DFT results

Formula  Method  Initial-state Zr-O bond length for the ligand that is lost [angstrom]  Total Wiberg-Mayer bond order to the leaving ligand  Relaxed bond stiffness (inverse compliance) of the bond being cleaved [N/m]  net Bader charge on the leaving group in the reactant [e]  Unrelaxed electronic dissociation energy [kJ/mol]
gas-phase reaction Zr(NMe2)3(OSiH3) → Zr(NMe2)3 + OSiH3  PBE0-D3(BJ)  1.986  0.80  295  -0.73  583